DFT results

Q: What does rVV10 give for a sheet of UB2O6 (C2/c) (1 layer)?
A: The electron affinity is 5.7 eV.

Q: What does r²SCAN-L give for a (110) film of MgGeO3 (about 8 Å thick)?
A: The electron affinity is 4.1 eV.

Q: What does MGGAC give for the BeP2 (001) surface (P41212) (8.5 Å thin film)?
A: The electron affinity is 4.1 eV.

Task: estimate the DFT (LDA) result for a two-dimensional crystal of GeS4Se6Sn4 (Cm) (1 monolayer).
Answer: electron affinity 5.7 eV